DFT results

At the r²SCAN level, cuspidine-type Gd₄Ga₂O₉ (at a temperature of 600 K) shows a frequency below which heat is carried (50%) of 34 cm-1 and a frequency below which heat is carried (90%) of 103 cm-1.

According to r²SCAN, RbZn₄P₃ (P4/mmm, tetragonal) has a rms displacement along one axis at 298 K (Rb) of 0.152 Å, a rms displacement along one axis at 298 K (Zn) of 0.120 Å and a rms displacement along one axis at 298 K (P) of 0.101 Å.

At the r2SCAN+SOC level, HoTe₃ (holmium tritelluride) (Cmcm, orthorhombic) (remark: The undoped crystal's own electrons and holes change the coefficient by 10 μV/K or more up to 10²¹ per cm³ at 300 K, up to 10²¹ at 600 K and up to 10²¹ at 900 K, and the second set's often at heavier doping and lower temperature too. Those values, of which some even have their sign reversed, hang on the overlap, and on giving electrons and holes the same relaxation time. r2SCAN can close a real gap) shows a undoped Seebeck coefficient (a, 300 K) of -4 μV/K, a undoped Seebeck coefficient (a, 600 K) of -6 μV/K, a undoped Seebeck coefficient (a, 900 K) of -9 μV/K, a undoped Seebeck coefficient (b, 300 K) of 3 μV/K, a undoped Seebeck coefficient (b, 600 K) of 13 μV/K and a undoped Seebeck coefficient (b, 900 K) of 33 μV/K.

According to HSE06+SOC, electrons as charge carriers in Sb₂S₃ (antimony(III) sulfide) (P2₁/m, monoclinic) has a Seebeck coefficient at 900 K (doping 1e+18 per cm³) of -646 μV/K, a Seebeck coefficient at 900 K (doping 1e+19 per cm³) of -449 μV/K, a Seebeck coefficient at 900 K (doping 1e+20 per cm³) of -256 μV/K and a Seebeck coefficient at 900 K (doping 1e+21 per cm³) of -98 μV/K.